Computed values

According to DFT (PBE), hexagonal TiSiO4 (P6422, No. 181) has a magnetic moment of 0.00 μB per atom.

According to r2SCAN meta-GGA, antiperovskite Sr3SbN (Pm-3m) has a magnetic moment of 0.00 μB per atom.

At the r2SCAN meta-GGA level, orthorhombic Sr2CuO3 (Immm, No. 71) shows a magnetic moment of 0.00 μB per atom.

At the r2SCAN meta-GGA level, rhombohedral Al2W3O12 (R32, No. 155) shows a magnetic moment of 0.00 μB per atom.

According to DFT (PBE), hexagonal Re7B3 (P63mc, No. 186) has a magnetic moment of 0.00 μB per atom.

According to DFT (PBEsol), triclinic ordered LaI2.25Br0.75 (P1, No. 1) has a magnetic moment of 0.00 μB per atom.

According to r2SCAN meta-GGA, Na5Li(O2)3 (P-6m2) has a magnetic moment of 0.00 μB per atom.

According to r2SCAN meta-GGA, tetragonal EuBeSiO4 (I-4, No. 82) has a magnetic moment of 1.00 μB per atom.

At the r2SCAN meta-GGA level, rhombohedral Li2GeIrO6 (R3, No. 146) (remark: the magnetic order is undecided) shows a magnetic moment of 0.00 μB per atom.

According to r2SCAN meta-GGA, monoclinic Sr2GdBiO6 (P21/c, No. 14) (remark: the magnetic order is undecided) has a magnetic moment of 0.00 μB per atom.

According to r2SCAN+U, CoI6 (P-421c) (remark: the magnetic order is undecided) has a magnetic moment of 0.00 μB per atom.

According to r2SCAN meta-GGA, hexagonal Sr2SbI (P63/mmc, No. 194) has a magnetic moment of 0.00 μB per atom.

At the r2SCAN meta-GGA level, cubic Zr3Mn3C (Fd-3m, No. 227) shows a magnetic moment of 0.35 μB per atom.

According to r2SCAN meta-GGA, orthorhombic Mg3Au (Pmmn, No. 59) has a magnetic moment of 0.00 μB per atom.

At the r2SCAN+rVV10 level, tetragonal Na2Li4S3 (I4/mmm, No. 139) shows a magnetic moment of 0.00 μB per atom.

According to r2SCAN+rVV10, tetragonal ThSn2S4 (I-42d, No. 122) has a magnetic moment of 0.00 μB per atom.